* intermediate in the aqueous oxidation of the Si-C bond of SiF3-CH2SiH3 (a cluster model of SiC or SiCO) by H2O2, 3 further explicit waters, etchant at 1 mol/L, multistep oxidation; at this point: adduct: B3LYP-D4/C-PCM d(Si–C) for the bond to the leaving group 1.865 Å, internuclear separation R(Si–O) of the new bond 1.834 Å, angle between the newly formed bond and the leaving-group bond 88 °